Calculated properties

| Compound | Space group | Case | Theory | Remark | Result |
|---|---|---|---|---|---|
| Ti$_4$PtNiAl$_6$ | Imm2, no. 44 | - | vdW-DF-cx | doubtful: it includes the strain energy of another functional's geometry | formation energy -0.5 eV per atom |
| Ti$_5$Al$_2$C$_3$ | R-3m, no. 166 | - | HISS | - | theoretical band gap 0.0 eV |
| VTaSiC$_3$ | P3m1, no. 156 | -0.5% [1-100] uniaxial strain | r2SCAN | - | density of states within about 0.2 eV of the Fermi level 0.434 states/eV per atom; energy relative to the unstrained cell 0.305 meV/atom; uniaxial stress, positive in tension -1.526 GPa |
| Ta5Cr2 | R-3m | on the lattice of Ta5Mo2 | PBEsol | - | theoretical band gap 0.0 eV |
| TaCrIr6 | P4/mmm | - | HSE06 | - | formation energy -0.5 eV per atom |
| Ga$_2$TaNbO$_8$ | Cmmm, no. 65 | at p = 6 GPa | PET-OMat-S (machine-learned potential) | - | bulk modulus 215 GPa |
| Zn3Sb2 | R-3c | - | PBEsol | - | density of states within about 0.2 eV of the Fermi level 0.116 states/eV per atom; energy relative to the C2/m structure 25.89 meV/atom |
| Rh$_3$Co$_2$ | Cmmm, no. 65 | - | PBEsol | - | volume 12 Å³ per atom |
| C$_3$H$_5$Br$_5$NNb | Pna2$_1$, no. 33 | in the unit cell of C$_3$H$_5$Cl$_5$NNb | HSE06+D3(BJ) | - | theoretical smallest direct gap 2.678 eV |
| Na$_2$SiSe$_3$ | Cmc2$_1$, no. 36 | under biaxial strain of +1% in the (001) plane | BLYP | - | electron effective mass 0.30 electron masses |
| Pb$_3$Zn$_5$S$_6$Te$_2$ | P3m1, no. 156 | - | HSE06 | - | volume 27 Å³ per atom |
| TaW3Se8 | Imm2 | +1.5% uniaxial strain along [100] | GFN1-xTB (tight binding) | - | volume 19 Å³ per atom |